First-principles data

With DD-PBE0 on HSE06 geometries, we obtain for the Ga-Mg pair (Ga_In–Mg_In) in cubic In2O3 (charge 0, spin 1/2, on the In site with 6 O at a mean 2.18 Å and the In site with 6 O at a mean 2.19 Å, about C1 symmetry, nucleus: In with 5 O at 2.11 to 2.20 Å, 2.57 Å from the atom with the most spin) (remark: a lower, rearranged state exists; the isotropic part lacks core polarization) an isotropic ¹¹⁵In hyperfine coupling a of -192 MHz and an axial ¹¹⁵In hyperfine coupling b (A∥ = a + 2b) of 1.51 MHz.